Simulation summary

We ran CCSD(T)//ωB97X-D3(BJ) on the gas-phase dissociative electron attachment e⁻ + Se(iPr)Cl → SeCl⁻ + iPr (remark: not checked against measurements) and found that its thermodynamic threshold (T = 0 K) is 0.16 eV.